Co4Ni4Pd5 in I4/m
functional: optPBE-vdW
magnetic moment: 0.88 Bohr magnetons per atom

WMoTe4 in Pmn21, sheet, 1 layer
functional: rev-vdW-DF2
density of states within about 0.2 eV of the Fermi energy: 0.185 states/eV per atom